First-principles data

| Compound | Space group | Functional | Formation energy [eV/atom] |
|---|---|---|---|
| triclinic CsW<sub>2</sub>(NO<sub>2</sub>)F<sub>14</sub> | P-1, no. 2 | r²SCAN+rVV10 | -2.5 |
| Sn3Ge4Si | P-43m | r²SCAN+rVV10 | 0.1 |
| orthorhombic MgBe<sub>2</sub>S<sub>3</sub> | Cmc2<sub>1</sub>, no. 36 | DFT-HSE06 | -1.3 |
| Sc2Ti4O11 | C2/c | DFT-r2SCAN | -3.4 |